Calculated properties

Formula & Symmetry & Case & Theory & Remark & Density of states within about 0.2 eV of the Fermi level [states/eV per atom] \\
\hline
TiSi2-type TiGe$_2$ & - & (001) slab, 10.9 Å slab & DFT (LDA) & - & 0.745 \\
PdTeSe & P21/m & (010) surface, 9.8 Å film & DFT-HSE06 & - & 0.213 \\
Mg$_4$Ag$_3$Sn & R$\bar{3}$m & (11$\bar{2}$0) slab, 4.7 Å slab & DFT-r2SCAN & - & 0.321 \\
Mg$_2$Ge & P$\bar{6}$2m & - & DFT (LDA) & - & 0.224 \\
Au$_6$Ag$_5$In & - & (001) thin film, approximately 12 Å in thickness, {110}-oriented in the parent tetragonal frame, mercury in place of the outermost gold & LDA (VWN) & doubtful & 0.304 \\
Nb$_4$W$_3$Mo$_2$ & P$\bar{3}$m1 & (10$\bar{1}$0) slab, 3.9 Å slab & DFT-r2SCAN & - & 1.001 \\
SbP$_5$ & P2$_1$/m & (001) slab, 16.3 Å slab & SG4 & - & 0.080 \\
Pt$_2$AgCu$_4$ & R3m & - & BEEF-vdW & - & 0.354 \\